We ran PW91 on PtSi (P63mc) and found that its density of states within about 0.2 eV of the Fermi level is 0.336 states/eV per atom, its mean Fermi velocity is 9.104 10⁵ m/s and its energy relative to the P213 structure is 50.65 meV/atom.
When AlInNSb (#160) (sheared by +4.5% between the [0001] and [1-100] axes) is calculated with DFT-PBE, the calculated band gap is 0.00 eV.